Simulation summary

| Formula | System | Method | Remark | Energy required to break the bond at T = 0 K [eV] |
|---|---|---|---|---|
| gas-phase dissociation PtHMe(cod) → PtMe(cod) + H | cod: 1,5-cyclooctadiene | ωB97M-V//ωB97X-D3(BJ) | not checked against measurements | 3.49 |
| gas-phase dissociation Ti(NEt2)4 → Ti(NEt2)3 + NEt2 | - | r²SCAN-D4//ωB97X-D3(BJ) | not checked against measurements | 3.21 |
| gas-phase dissociation SnMe3Et → SnMe2Et + CH3 | - | CCSD(T)//ωB97X-D3(BJ) | not checked against measurements | 3.00 |
| gas-phase dissociation YCp2Br → YCp2 + Br | - | ωB97M-V//ωB97X-D3(BJ) | not checked against measurements | 4.92 |
| gas-phase dissociation ScEt2(NH2) → ScEt(NH2) + C2H5 | - | PBE0-D3(BJ)//ωB97X-D3(BJ) | not checked against measurements | 2.74 |
| gas-phase dissociation P(SMe)3 → P(SMe)2 + SMe | - | B2GP-PLYP-D3(BJ)//ωB97X-D3(BJ) | not checked against measurements | 2.58 |
| gas-phase dissociation CrO2Et2 → CrO2Et + C2H5 | - | r²SCAN-D4//ωB97X-D3(BJ) | not checked against measurements; the double hybrid and the other functionals disagree | 1.96 |
| gas-phase dissociation BMe3(NHMe2) → BMe2(NHMe2) + CH3 | - | B2GP-PLYP-D3(BJ)//ωB97X-D3(BJ) | not checked against measurements | 4.00 |
| gas-phase dissociation TiCl3(hfac) → TiCl2(hfac) + Cl | hfac: hexafluoroacetylacetonato | ωB97M-V//ωB97X-D3(BJ) | not checked against measurements | 2.85 |
| gas-phase dissociation Co(MeCp)(C4H6) → Co(C4H6) + MeCp | ligand: butadiene | B2GP-PLYP-D3(BJ)//ωB97X-D3(BJ) | not checked against measurements; the double hybrid and the other functionals disagree; a ground state's spin is unsure | 5.47 |
| the gas-phase dissociation Mo(CO)5(NMe3) → Mo(CO)4(NMe3) + CO | - | ωB97M-V//ωB97X-D3(BJ) | not checked against measurements | 1.41 |
| the gas-phase dissociation SiF3(NEt2) → SiF2(NEt2) + F | - | CCSD(T)//ωB97X-D3(BJ) | not checked against measurements | 7.06 |